Simulation summary

Within HSE06 on r2SCAN+rVV10 geometries, antipolar orthorhombic (Pbca) HfO2 (clamped to the polar phase's (101) plane at +2% biaxial strain, in its own lowest orientation) (remark: not checked against measurements) is found to have a film energy relative to the polar orthorhombic phase (Pca2_1) film of -6.0 meV per formula unit.

Ca-doped polar orthorhombic Hf0.5Zr0.5O2 (Pca2₁) with Ca on 3.12% of cation sites and charge-compensating vacancies on 1.56% of O sites (lattice-matched to the polar phase's (001) plane under -2% biaxial strain, own minimum-energy orientation, cation disorder from a single Zr16Hf15CaO63 SQS) was studied in r2SCAN+rVV10 (remark: not checked against measurements), where its film energy relative to the polar orthorhombic phase (Pca2_1) film equals -25.0 meV per formula unit.

Within HSE06 on r2SCAN+rVV10 geometries, antipolar orthorhombic (Pbca) ZrO2 doped with 6.25 cat.% Ge (lattice-matched to the polar phase's (001) plane under 0% biaxial strain, own minimum-energy orientation, cation disorder from a single Zr30Ge2O64 SQS) (remark: not checked against measurements) is found to have a film energy relative to the polar orthorhombic phase (Pca2_1) film of 36.5 meV per formula unit.

Within r2SCAN, polar orthorhombic Hf0.5Zr0.5O2 with Ce substituting for 6.25% of the cations (lattice-matched to the polar phase's (111) plane under -2% biaxial strain, own minimum-energy orientation, cation disorder from a single Hf15Zr15Ce2O64 SQS) (remark: not checked against measurements) is found to have a film energy relative to the polar orthorhombic phase (Pca2_1) film of -0.3 meV per formula unit.

Within LDA, polar orthorhombic HfO2 with Ti substituting for 6.25% of the cations (lattice-matched to the polar phase's (111) plane under -1% biaxial strain, own minimum-energy orientation, cation disorder from a single Hf30Ti2O64 SQS) (remark: not checked against measurements) is found to have a film energy relative to the polar orthorhombic phase (Pca2_1) film of 0.0 meV per formula unit.

antipolar orthorhombic (Pbca) ZrO2 doped with 6.25 cat.% Ce (lattice-matched to the polar phase's (001) plane under +1% biaxial strain, own minimum-energy orientation, cation disorder from a single Zr30Ce2O64 SQS) was studied in LDA (remark: not checked against measurements), where its film energy relative to the polar orthorhombic phase (Pca2_1) film equals -11.5 meV per formula unit.

Within LDA, monoclinic HfO2, space group P21/c, doped with barium (3.12% of cation sites) and containing 1.56% compensating oxygen vacancies (lattice-matched to the polar phase's (001) plane under 0% biaxial strain, own minimum-energy orientation, cation disorder from a single Hf31BaO63 SQS) (remark: not checked against measurements) is found to have a film energy relative to the polar orthorhombic phase (Pca2_1) film of -28.9 meV per formula unit.

Within PBEsol, orthorhombic antipolar HfO2 (space group No. 61, Pbca) containing uncompensated oxygen vacancies on 3.12% of the O sublattice (clamping: polar-phase (001) plane at 0% biaxial strain, orientation: lowest in energy for this phase, cell: Hf32O62) (remark: not checked against measurements) is found to have a film energy relative to the polar orthorhombic phase (Pca2_1) film of -17.8 meV per formula unit.

Within HSE06 on r2SCAN+rVV10 geometries, antipolar orthorhombic (Pbca) HfO2 with Sr on 3.12% of the cation sites and compensating vacancies on 1.56% of the O sites (clamped to the polar phase's (001) plane at +3% biaxial strain, in its own lowest orientation, one quasi-random Hf31SrO63 cell) (remark: not checked against measurements) is found to have a film energy relative to the polar orthorhombic phase (Pca2_1) film of -24.0 meV per formula unit.

Y-doped polar orthorhombic Hf0.5Zr0.5O2 (Pca2₁) with Y on 6.25% of cation sites and charge-compensating vacancies on 1.56% of O sites (lattice-matched to the polar phase's (001) plane under +2% biaxial strain, own minimum-energy orientation, cation disorder from a single Hf15Zr15Y2O63 SQS) was studied in r2SCAN+rVV10 (remark: not checked against measurements), where its film energy relative to the polar orthorhombic phase (Pca2_1) film equals -14.6 meV per formula unit.

Within r2SCAN+rVV10, tetragonal (P42/nmc) HfO2 with Si on 6.25% of the cation sites (clamped to the polar phase's (111) plane at +1% biaxial strain, in its own lowest orientation, one quasi-random Hf30Si2O64 cell) (remark: this method missed its lab check; the tetragonal cell is distorted, and is tetragonal only on average) is found to have a film energy relative to the polar orthorhombic phase (Pca2_1) film of -16.9 meV per formula unit.

Mg-doped polar orthorhombic Hf0.5Zr0.5O2 (Pca2₁) with Mg on 3.12% of cation sites and charge-compensating vacancies on 1.56% of O sites (lattice-matched to the polar phase's (001) plane under 0% biaxial strain, own minimum-energy orientation, cation disorder from a single Zr16Hf15MgO63 SQS) was studied in PBEsol (remark: not checked against measurements), where its film energy relative to the polar orthorhombic phase (Pca2_1) film equals 0.0 meV per formula unit.

monoclinic Hf0.5Zr0.5O2 (P21/c) alloyed with Ti at 6.25% of the metal sites (lattice-matched to the polar phase's (001) plane under +1% biaxial strain, own minimum-energy orientation, cation disorder from a single Hf15Zr15Ti2O64 SQS) was studied in r2SCAN (remark: not checked against measurements), where its film energy relative to the polar orthorhombic phase (Pca2_1) film equals -46.6 meV per formula unit.

Mg-doped Pbcn HfO2 (3.12 cat.% Mg) with compensating O vacancies on 1.56% of O sites (lattice-matched to the polar phase's (111) plane under +3% biaxial strain, own minimum-energy orientation, cation disorder from a single Hf31MgO63 SQS) was studied in r2SCAN (remark: not checked against measurements), where its film energy relative to the polar orthorhombic phase (Pca2_1) film equals -3.1 meV per formula unit.

Within r2SCAN+rVV10, polar orthorhombic (Pca21) ZrO2 with Y on 6.25% of the cation sites and Nb on 6.25% of the cation sites (lattice-matched to the polar phase's (001) plane under -2% biaxial strain, own minimum-energy orientation, cation disorder from a single Zr28Y2Nb2O64 SQS) (remark: not checked against measurements) is found to have a film energy relative to the polar orthorhombic phase (Pca2_1) film of -22.5 meV per formula unit.

tetragonal (P42/nmc) ZrO2 with Ca on 3.12% of the cation sites and compensating vacancies on 1.56% of the O sites (clamped to the polar phase's (001) plane at -3% biaxial strain, in its own lowest orientation, one quasi-random Zr31CaO63 cell) was studied in HSE06 on r2SCAN+rVV10 geometries (remark: the same calculation in r2SCAN+rVV10 missed its lab check), where its film energy relative to the polar orthorhombic phase (Pca2_1) film equals -14.0 meV per formula unit.